[rev-vdW-DF2] the reaction OH* → H* + O* on Mo(110) precovered with 10.7 O per nm², 1.12 nm² cell (remark: not checked against measurements; the layer rearranges into a lower form than its reference; the layer has a lower arrangement that the search missed): energy of reaction with all species adsorbed separately = -0.52 eV
[DLPNO-CCSD(T)/CBS//B3LYP-D4 plus ωB97M-V/SMD solvation] the aqueous reaction H2O2 + Ge(OH)(GeH3)(SiH3)2 → H2O + Ge(OH)(SiH3)2(OGeH3), undissociated molecules at 1 mol/L in pure water, no explicit solvent (remark: checked against only a few measurements): ΔG at 25 °C = -365.7 kJ mol⁻¹
[PBEsol on rescaled r2SCAN geometries] one oxygen atom introduced into the amorphous Ta2N structure, one simulated sample, most stable site, local environment of Ta at 2.07, 2.13, 2.27 and 2.30 Å, neglecting zero-point motion (remark: not checked against measurements; the glass itself settled at a site, which makes this unsure; a most stable site has a host atom moved to another place, and a lower one may have been missed; a learned potential made the glass): incorporation energy per atom at the most stable site (triplet O2 gas reference) = -4.28 eV
[unimolecular rate theory on ωB97M(2)//PBE0-D3(BJ)] gaseous CH3CH(OH)CH2NCH2, 10 Pa in 100 Pa N2 (remark: the same calculation in ωB97M-V missed its lab check on main-group rates; faster routes may be missing): upper bound on the total one-step unimolecular decomposition rate constant, as log10(k/s⁻¹), at 100 °C = -23.7, upper bound on the total one-step unimolecular decomposition rate constant, as log10(k/s⁻¹), at 200 °C = -15.3, upper bound on the total one-step unimolecular decomposition rate constant, as log10(k/s⁻¹), at 300 °C = -9.1, upper bound on the total one-step unimolecular decomposition rate constant, as log10(k/s⁻¹), at 400 °C = -4.7, temperature for an upper-limit total one-step unimolecular decomposition rate of 0.01 s⁻¹ = 485 °C
[HISS] monoclinic HfO2 in P21/c, Mo on Hf's site, net spin 2 μB at charge -2 and 1 μB at charge -3 (remark: one charge is never the lowest (negative U); one charge would lose its carrier to a band; from an extrapolated curve; such values missed their lab check): ΔE_rel at q = -3, initial geometry q = -2 = 1.29 eV, HR factor, q = -3, starting at the q = -2 geometry = 43
[RPBE//rev-vdW-DF2] fragmentation of surface-bound Ir(cyclo[C(CHCH3)CHCHCHCH])(chd) into Ir(chd) and cyclo[C(CHCH3)CHCHCHCH] adsorbates on iridium (211), chd: 1,3-cyclohexadiene (remark: an earlier saddle may be higher; no saddle, and the path may rise further): forward barrier on the proposed reaction coordinate, measured from the adsorbed reactant = 0.28 eV
[scalar-relativistic Hartree-Fock] He + F system (two neutral atoms in free space), collision: head-on, energy: CM frame, electronic state: lowest found (remark: not checked against measurements): internuclear separation at closest approach for E = 1000 eV = 0.1309 Å, internuclear separation at closest approach for E = 3000 eV = 0.0605 Å
[HSE06 hybrid DFT] beta-silicon nitride, H_i–Ti_Si complex, charge 0, spin 1/2, about Cs symmetry, nucleus: N with 2 Si at 1.67 Å and 1 Ti at 1.91 Å, 1.91 Å from the atom with the most spin: nitrogen-14 hyperfine interaction tensor eigenvalue closest to zero = -2.79 MHz, nitrogen-14 hyperfine interaction tensor eigenvalue with the middle absolute value = -4.99 MHz, principal ¹⁴N hyperfine coupling constant of largest magnitude = -6.79 MHz, part of the ¹⁴N hyperfine constant a_iso due to core-electron spin polarization = 0.07 MHz
[r2SCAN+rVV10] Ge(100)-(2×1), with one OH and one H on each dimer, and every OH on the same side of the row, reaction O-H* + Ti(OiPr)4 → O-Ti(OiPr)3* + iPrOH (first ligand exchange), 1.28 nm² cell (remark: this method missed its lab check on barriers; crowded by its periodic images): Ea from the adsorbed state = 0.31 eV, ΔE‡ measured from the infinitely separated reactants = -0.99 eV, ΔE‡_rev (adsorbed products) = 0.41 eV
[r2SCAN+rVV10] organosilicate glass (SiCOH) with CH2 as a quarter of its bridges (modelled as Si32C16O48H32), one HCl molecule, at one cell's lowest site, centred 2.99 Å from the nearest atom of the undisturbed glass, closest contact H to O 1.77 Å (remark: not checked against measurements; the glass is a bond-switching model): solution energy E_sol (gas-phase reference, negative = bound) = -0.51 eV, zero-point correction to the dissolution energy = 0.05 eV
[HSE06 hybrid DFT] zinc-blende gallium phosphide in #216, point defect V_Ga, charge -1, spin 1, about C3v symmetry, nucleus: P with 3 Ga at 2.34 to 2.36 Å, with the most spin, mean of 3 alike (remark: the isotropic part lacks core polarization): smallest-magnitude principal value of the ³¹P hyperfine tensor = 169 MHz, ³¹P principal hyperfine coupling constant (intermediate in magnitude) = 172 MHz, ³¹P HFC Azz (principal value of largest magnitude) = 400 MHz
[LAK on r2SCAN+rVV10 geometries] P-doped 2H-WS2 (P63/mmc) with 1.56% of S sites substituted (5.7×10²⁰ cm⁻³), neutral dopants periodically arranged in the layered bulk, cell fixed to the undoped r2SCAN+rVV10 one, spin-orbit interaction omitted (remark: the same calculation in HSE06 missed its lab check): optical (conductivity) effective mass of holes = 0.778 m_0, unscreened plasma frequency = 1.01 eV
[r2SCAN with HSE06 band edges] Si2ON2 in Cmc21, interstitial W (remark: a lower state may be missing; spin-orbit coupling matters here, and is left out; less sure for a partly filled d or f shell; an unsure finite-size correction; a charge may not be stable; the host's gap may be too narrow): (2+/+) defect level above the top of the valence band = 3.06 eV, (2+/+) defect level below the bottom of the conduction band = 3.56 eV
[LAK on r2SCAN geometries] a-InGaZnO (In:Ga:Zn = 1:2:1), O atom (bonded to 1 Ga and 2 Zn; 1.53 Å from the defect) at interstitial H (charge -1; as a hydroxyl; nearest metals Zn at 2.4 Å, Ga at 2.5 Å, Zn at 2.6 Å, Ga at 2.7 Å and Zn at 2.7 Å) (remark: such values missed their lab check; a learned potential made the glass; it may ionize in a larger cell; metals trap two of the electrons, and in HSE06 such forms are almost never as stable as charge +1): oxygen-17 quadrupolar coupling C_Q = 4.55 MHz
[r2SCAN+rVV10] shorted metal-ferroelectric-metal structure of Pca2_1 Hf0.5Zr0.5O2(111) with Ru(0001) as top and bottom electrodes, 6 cation planes thick, ordered alloy, hcp Ru strained to fit the film, abrupt single-domain model, polarization counted from cubic fluorite, with 1/2 N added for each outermost cation at its top interface, polarized away from the top interface, at the interface that the polarization points away from (remark: not checked against measurements): d(outermost film cations–first electrode plane) = 3.09 Å, buckling of the interfacial electrode plane = 0.28 Å, Bader charge per unit area of the electrode half nearer the interface = 5.12 e/nm², ⟨q_Bader⟩ of the film's outermost N atoms = -1.01 e, ⟨q_Bader⟩ of the film's outermost O atoms = -1.25 e, largest outward offset of the film's N from its terminal cation layer = 2.10 Å
[scalar-relativistic ωB97M-V] Sc + Hf system (two neutral atoms in free space), lowest electronic state found, relative to the separated-atom limit (remark: not checked against measurements; lacks spin-orbit coupling, which matters here): interaction energy ΔE_int at 1 Å = 136.4 eV, interaction energy ΔE_int at 1.1 Å = 86.74 eV, interaction energy ΔE_int at 1.2 Å = 56.07 eV, interaction energy ΔE_int at 1.3 Å = 36.10 eV, interaction energy ΔE_int at 1.4 Å = 23.10 eV, interaction energy ΔE_int at 1.5 Å = 14.43 eV
[optB88-vdW//rev-vdW-DF2] dissociation of adsorbed CH3CH to adsorbed CH3 and CH on Si-terminated HfSi(210) (lattice constants b < c < a) (remark: not checked against measurements): energy of reaction with all species adsorbed separately = 0.55 eV
[rev-vdW-DF2//r2SCAN+rVV10] a-Al2O3 slab with 7.2 surface OH per nm², reaction GeH4 → GeH3* + H*, A = 1.11 nm² per cell (remark: r2SCAN+rVV10 missed its lab check on barriers; one patch of a glass that a learned potential made; the slab has a lower form): transition-state level, with the zero of energy at the separated reactants = 1.00 eV
[RPBE on r2SCAN geometries] NbC (niobium monocarbide) in #225, point defect Mo_i (remark: not checked against measurements; the ideal crystal is unstable in this method): heat of solution of Mo from bulk molybdenum = 9.08 eV
[r2SCAN+rVV10] ZrCp(NMe2)3 adsorbed on bare NiSi(010), in the setting Pnma, whose b is the shortest axis, molecular adsorbate, areal density 0.44 nm⁻² (remark: not checked against measurements; the thin slab distorts; the surface is metastable, as it has a lower form): adsorption energy E_ads (negative = exothermic) = -2.64 eV
[optB88-vdW//r2SCAN+rVV10] a-SiO2 slab with 4.1 surface OH per nm², reaction O-H* + HfCp2Me2 → O-Hf(C5H5)2Me* + CH4 (HfCp2Me2 = bis(cyclopentadienyl)dimethylhafnium) at a full inhibitor layer of bis(dimethylamino)dimethylsilane (bound by SiMe2(NMe2)2 + H* → SiC4H12N* + C2H7N; 2.1 per nm²), A = 1.45 nm² per cell (remark: not checked against measurements; one patch of a glass that a learned potential made; the slab has a lower form): transition-state level, with the zero of energy at the separated reactants = 0.48 eV, activation barrier relative to the adsorbed state = 1.62 eV, shift of the transition-state energy by the inhibitor, inhibited less uninhibited surface, each at its best site = 1.53 eV, ΔE_rxn (separated reactants → adsorbed products) = -1.23 eV, ΔE, separated reactants → separated products = -1.79 eV
[r2SCAN meta-GGA] amorphous In-Ga-Zn oxide (In:Ga:Zn = 2:2:1), Ga atom (bonded to 5 O; 3.45 Å from the defect) at interstitial H (charge -1; as a hydroxyl; nearest metals Ga at 2.4 Å, In at 2.6 Å, In at 2.6 Å, In at 2.6 Å and In at 2.9 Å) (remark: not checked against measurements; a learned potential made the glass; it may ionize in a larger cell; metals trap two of the electrons, and in HSE06 such forms are almost never as stable as charge +1; without the cell's charged background, about 0.2 eV higher per unit of positive charge; with the core hole its sign may differ): initial-state Ga 1s core-level binding energy shift relative to the Ga average in the defect-free film = -0.35 eV, Ga 1s binding energy shift without final-state effects, relative to the same atom in the absence of the defect = -0.25 eV
[r2SCAN meta-GGA] diamond cubic silicon in #227, B_Si–Al_Si complex, lowest-energy structure taken separately for each charge: lowest eigenvalue of the elastic dipole tensor in charge state 0 (positive for lattice expansion) = -15.2 eV, intermediate principal elastic dipole component, charge 0 (sign convention: positive = expansive) = -2.9 eV, largest principal value of the elastic dipole tensor in charge state 0 (positive for lattice expansion) = -2.9 eV
[PBE0-D3(BJ)//ωB97X-D3(BJ)] gas-phase protolysis MoO2Br2 + (CH3)3CNH2 → MoO2((CH3)3CNH)Br + HBr (remark: the same calculation in ωB97M-V missed its lab check on activation energies): enthalpic barrier at 298 K from infinitely separated reactants along the singlet reaction path = 25.0 kJ mol⁻¹